DFT results

compound & symmetry & system & functional & remark & result \\
\hline
orthorhombic Zr3SnSi & Cmmm & - & LDA & - & electronic DOS in a window of about ±0.4 eV centered on the Fermi energy 0.768 states/eV per atom \\
LTO La2CuO4 & - & fluorine on the oxygen site (F_O) (6-fold site), substituted fraction x = 1/16 & PBEsol & - & electronic DOS in a window of about ±0.4 eV centered on the Fermi energy 0.122 states/eV per atom \\
A15 V3Al & - & - & N12 & - & electronic DOS in a window of about ±0.4 eV centered on the Fermi energy 1.468 states/eV per atom \\
monoclinic PtPd3Te4Se4 & Cm & - & HSE06+D3(BJ) & - & electronic DOS in a window of about ±0.4 eV centered on the Fermi energy 0.318 states/eV per atom \\
BaEuTi2O5 & I4mm & - & PBEsol & - & electronic DOS in a window of about ±0.4 eV centered on the Fermi energy 0.943 states/eV per atom; spin polarization ratio near the Fermi energy 62.98 %; max. atomic spin moment m_s 6.705 μB; ΔH_mix relative to Ba2Ti2O5 (P4/mmm) and Eu2Ti2O5 (P4/mmm) 15.65 meV atom⁻¹ \\
LaZrTaN3 & P21/m & P substituting for N (4-fold site), 1 in 12 & AM05 & - & electronic DOS in a window of about ±0.4 eV centered on the Fermi energy 0.329 states/eV per atom \\
tetragonal CaMnSb2 & P4/nmm & neutral antimony vacancy (V_Sb) (8-fold site), simulation box of 32 atoms & PBEsol & not the ground state; doubtful: it relaxed to a cell whose proportions differ from the given one's by over 8% & electronic DOS in a window of about ±0.4 eV centered on the Fermi energy 0.747 states/eV per atom; spin polarization ratio near the Fermi energy -9.39 %; net spin magnetization integrated over the cell 25.76 μB; max. atomic spin moment m_s 3.287 μB \\
CaRh3GaGe & P-6m2 & neutral Ca vacancy, 36-atom cell & BLYP & - & electronic DOS in a window of about ±0.4 eV centered on the Fermi energy 0.511 states/eV per atom \\